Computed values

Ru$_{7}$Si$_{2}$O$_{12}$ (C2/c), on the lattice of Fe7Si2O12 / MACE-MPA-0 (machine-learned potential) / lowest q = 0 optical phonon frequency ν$_{opt}$ (minus sign if imaginary) -48.94 cm⁻¹
C$_{12}$H$_{10}$Cl$_{2}$CdN$_{2}$O$_{4}$ (P$\bar{1}$) / SevenNet-l3i5+D3(BJ) (machine-learned potential) / lowest q = 0 optical phonon frequency ν$_{opt}$ (minus sign if imaginary) 24.99 cm⁻¹
GaAl$_{2}$P$_{3}$ (P3m1) / PBEsol+D3(BJ) / lowest q = 0 optical phonon frequency ν$_{opt}$ (minus sign if imaginary) 76.75 cm⁻¹
Ag$_{7}$Ga (Fmmm) / GFN1-xTB (tight binding) / lowest q = 0 optical phonon frequency ν$_{opt}$ (minus sign if imaginary) 51.45 cm⁻¹
CaCuAs (P-6m2) / r2SCAN meta-GGA / lowest q = 0 optical phonon frequency ν$_{opt}$ (minus sign if imaginary) 108.6 cm⁻¹
Co$_{2}$PtPd$_{8}$ (C2/m) / MACE-MPA-0 (machine-learned potential) / lowest q = 0 optical phonon frequency ν$_{opt}$ (minus sign if imaginary) 88.60 cm⁻¹
CrAs$_{2}$ (Pa$\bar{3}$) / PET-OMat-S (machine-learned potential) / lowest q = 0 optical phonon frequency ν$_{opt}$ (minus sign if imaginary) -116.3 cm⁻¹
CaPt2GeSi (P4/nmm) / MACE-MPA-0 (machine-learned potential) / lowest q = 0 optical phonon frequency ν$_{opt}$ (minus sign if imaginary) 36.42 cm⁻¹
CsLi$_{2}$Br$_{3}$ (P$\bar{4}$m2) / DFT (PBEsol) / lowest q = 0 optical phonon frequency ν$_{opt}$ (minus sign if imaginary) 49.31 cm⁻¹ / average high-frequency dielectric constant 3.004 / directionally averaged long-wavelength refractive index 1.733 / extraordinary minus ordinary refractive index -0.003
C18H10Cl2N2O4 (P21/c), at 4.5 GPa / rVV10 / lowest q = 0 optical phonon frequency ν$_{opt}$ (minus sign if imaginary) 52.52 cm⁻¹
ordered ZrCuGe$_{0.5}$Si$_{0.5}$Sb (P$\bar{4}$m2) / HSE06 hybrid DFT / lowest q = 0 optical phonon frequency ν$_{opt}$ (minus sign if imaginary) 77.04 cm⁻¹
CaLaRu$_{4}$Ge$_{4}$ (P4/mmm) / PET-OMat-S (machine-learned potential) / lowest q = 0 optical phonon frequency ν$_{opt}$ (minus sign if imaginary) 65.51 cm⁻¹
Y$_{5}$AsSe$_{4}$ (Immm) / MACE-MPA-0 (machine-learned potential) / lowest q = 0 optical phonon frequency ν$_{opt}$ (minus sign if imaginary) 44.09 cm⁻¹
C$_{10}$H$_{2}$CuF$_{12}$O$_{4}$ (P$\bar{1}$), at 1 GPa / r²SCAN+D3(BJ) / lowest q = 0 optical phonon frequency ν$_{opt}$ (minus sign if imaginary) 33.68 cm⁻¹
Ba$_{4}$SbBr$_{5}$ (C2/m) / DFT (PBEsol) / lowest q = 0 optical phonon frequency ν$_{opt}$ (minus sign if imaginary) 19.20 cm⁻¹ / average high-frequency dielectric constant 4.443 / directionally averaged long-wavelength refractive index 2.108
Ta$_{2}$WMo$_{6}$ (C2/m) / MACE-MPA-0 (machine-learned potential) / lowest q = 0 optical phonon frequency ν$_{opt}$ (minus sign if imaginary) 138.8 cm⁻¹
Sc$_{6}$TeSe$_{4}$ (C2/m) / MACE-MPA-0 (machine-learned potential) / lowest q = 0 optical phonon frequency ν$_{opt}$ (minus sign if imaginary) 48.63 cm⁻¹
ordered MoPdGe$_{0.5}$Si$_{0.5}$ (Pmc2$_{1}$) / DFT (PBEsol) / lowest q = 0 optical phonon frequency ν$_{opt}$ (minus sign if imaginary) 81.15 cm⁻¹
ordered Sc$_{0.625}$Ga$_{0.375}$N (Cmm2) / PET-OMat-S (machine-learned potential) / lowest q = 0 optical phonon frequency ν$_{opt}$ (minus sign if imaginary) 86.03 cm⁻¹
Mg$_{3}$Be$_{4}$STe$_{6}$ (R3m) / MACE-MPA-0 (machine-learned potential) / lowest q = 0 optical phonon frequency ν$_{opt}$ (minus sign if imaginary) 24.84 cm⁻¹
ScAuSn (P6$_{3}$/mmc) / PET-MAD-S 1.6 (machine-learned potential) / lowest q = 0 optical phonon frequency ν$_{opt}$ (minus sign if imaginary) -33.56 cm⁻¹
PtCu$_{3}$Al (Imm2) / DFT (PBEsol) / lowest q = 0 optical phonon frequency ν$_{opt}$ (minus sign if imaginary) 91.83 cm⁻¹
MgIn$_{3}$ (Pm$\bar{3}$m) / DFT (PBEsol) / lowest q = 0 optical phonon frequency ν$_{opt}$ (minus sign if imaginary) 64.73 cm⁻¹
RbCdInCl$_{6}$ (P312) / PET-MAD-S 1.6+D3(BJ) (machine-learned potential) / lowest q = 0 optical phonon frequency ν$_{opt}$ (minus sign if imaginary) 45.77 cm⁻¹